DFT results

Q: What does DFT (PBEsol) give for a S<sub>O</sub> center (site 4 of 4) in monoclinic LaTaO<sub>4</sub> (P2<sub>1</sub>/c) (1-in-16 replacement)?
A: The substitution energy is 3.5 eV.

Task: estimate the r2SCAN+rVV10 result for a Pb<sub>Na</sub> center in CsRbNa<sub>2</sub>Se<sub>2</sub> (P4mm) (1-in-8 replacement) (remark: doubtful: it includes the strain energy of another functional's geometry).
Answer: substitution energy 2.7 eV

Task: estimate the HSE06 hybrid DFT result for a Nb<sub>Ti</sub> center in TiAl<sub>3</sub> (C2/m) (1-in-9 replacement).
Answer: substitution energy 0.1 eV

Q: What does HSE06 hybrid DFT give for Al substituting for Zn (12-fold site) in Hf3Zn3N (Fd-3m) (1 in 12)?
A: The substitution energy is -0.4 eV.

Q: What does DFT-LDA give for an As<sub>Se</sub> center (next to 4 Cd) in Cd<sub>2</sub>HgSe<sub>3</sub> (I-4m2) (1-in-15 replacement) (remark: doubtful: it includes the strain energy of another functional's geometry)?
A: The substitution energy is 2.0 eV.

Task: estimate the r2SCAN meta-GGA result for a P<sub>Se</sub> center (site 1 of 2) in Pb<sub>3</sub>SSe<sub>2</sub> (P-1) (1-in-8 replacement) (remark: doubtful).
Answer: substitution energy 1.8 eV

Q: What does r2SCAN+rVV10 give for a Ni<sub>Nb</sub> center in 1T-NbS<sub>2</sub> (P-3m1) (1-in-9 replacement)?
A: The substitution energy is 3.0 eV.

Task: estimate the DFT (PBEsol) result for Zr substituting for Ga (4-fold site) in Ca2Ga2O5 (Ima2) (1 in 8).
Answer: substitution energy -1.3 eV

Task: estimate the OFR2 result for a Na<sub>Zr</sub> center in HfZrAsP (P6<sub>3</sub>mc) (1-in-8 replacement) (remark: doubtful: it includes the strain energy of another functional's geometry).
Answer: substitution energy 2.5 eV

Task: estimate the PET-MAD-S 1.6+D3(BJ) (machine-learned potential) result for Te substituting for S (site 2 of 2) in 4H-SnS2 (P63mc) (1 in 16).
Answer: substitution energy 1.0 eV

Task: estimate the SevenNet-l3i5 (machine-learned potential) result for an In<sub>Ag</sub> center in AgCu<sub>2</sub> (Fd-3m) (1-in-8 replacement).
Answer: substitution energy -0.3 eV

Q: What does r2SCAN+rVV10 give for a Sn<sub>Pb</sub> center in MgPbF<sub>6</sub> (R-3) (1-in-4 replacement)?
A: The substitution energy is -3.3 eV.

Task: estimate the PET-OMat-S (machine-learned potential) result for a Mo<sub>Ga</sub> center in Ga<sub>2</sub>Te<sub>5</sub> (I4/m) (1-in-8 replacement).
Answer: substitution energy 2.5 eV

Task: estimate the r2SCAN+D3(BJ) result for a Bi<sub>Si</sub> center in Ba<sub>2</sub>CuSi<sub>2</sub>O<sub>7</sub> (P-42<sub>1</sub>m) (1-in-8 replacement).
Answer: substitution energy 8.0 eV

Task: estimate the DFT (PBEsol) result for an Ag<sub>Cd</sub> center in chalcopyrite CdGeAs<sub>2</sub> (I-42d) (1-in-10 replacement).
Answer: substitution energy 0.8 eV

Task: estimate the optB88-vdW result for a Mg<sub>Ca</sub> center in Ca<sub>2</sub>PdCuP<sub>2</sub> (P-6m2) (1-in-18 replacement) (remark: doubtful: it includes the strain energy of another functional's geometry).
Answer: substitution energy 1.7 eV

Q: What does r2SCAN+rVV10 give for an Al<sub>B</sub> center in Tl<sub>3</sub>BS<sub>3</sub> (P2<sub>1</sub>/m) (1-in-4 replacement)?
A: The substitution energy is -0.9 eV.

Q: What does PET-OMat-S (machine-learned potential) give for a Si<sub>P</sub> center in Tl<sub>3</sub>PO<sub>4</sub> (P6<sub>3</sub>) (1-in-4 replacement)?
A: The substitution energy is 0.7 eV.

Q: What does r2SCAN meta-GGA give for an Au<sub>Zn</sub> center in CaZnIn<sub>5</sub> (P4/mmm) (1-in-4 replacement)?
A: The substitution energy is -0.8 eV.

Task: estimate the DFT (PBEsol) result for a Hf<sub>Ca</sub> center in Ca<sub>2</sub>Pd<sub>4</sub>Ge<sub>3</sub>Si (C222) (1-in-6 replacement) (remark: doubtful).
Answer: substitution energy 1.3 eV

Q: What does optB88-vdW give for Te substituting for Bi (site 1 of 2) in NaScBi2O6 (R3) (1 in 8) (remark: doubtful: it includes the strain energy of another functional's geometry)?
A: The substitution energy is -0.6 eV.

Q: What does AM05 give for Mg substituting for Al in B2 IrAl (Pm-3m) (1 in 16) (remark: doubtful: it includes the strain energy of another functional's geometry)?
A: The substitution energy is 0.4 eV.

Q: What does rVV10 give for a Ru<sub>Ge</sub> center in trigonal GeSb<sub>4</sub>Te<sub>7</sub> (1-in-4 replacement)?
A: The substitution energy is 1.0 eV.

Task: estimate the SevenNet-l3i5+D3(BJ) (machine-learned potential) result for an In<sub>Ge</sub> center (site 3 of 7) in Sn<sub>7</sub>Ge<sub>7</sub>Si<sub>2</sub> (P3m1) (1-in-21 replacement).
Answer: substitution energy 0.4 eV